Calculated properties

Task: estimate the r2SCAN+D3(BJ) result for Ta2TiMoS8 in Pmm2.
Answer: E_f -1.20 eV atom⁻¹

Q: What does DFT (PBEsol) give for KLaSn2O6 in I-42m ((001) biaxial strain, ε = -0.75%)?
A: The electron effective mass m* is 0.33 m0.